Calculated properties

formula & theory & result \\
\hline
SiH$_{2}$Cl$_{2}$/CoSi$_{2}$(111) (Si-terminated) & rev-vdW-DF2 & d(Cl–Si) in the adsorbate 2.06 Å; d(Si–H) in the adsorbate 1.48 Å \\
SiBr$_{2}$Cl$_{2}$ adsorbed on C54-TiSi$_{2}$(111) with Si termination & rev-vdW-DF2 & d(Cl–Si) in the adsorbate 2.04 Å; d(Si–Br) in the adsorbate 2.21 Å \\
Si$_{2}$Cl$_{6}$ adsorbed on the Si-terminated (10$\bar{1}$1) surface of hexagonal MoSi$_{2}$ & rev-vdW-DF2 & d(Cl–Si) in the adsorbate 2.05 Å; d_Si–Si of the adsorbed species 2.35 Å \\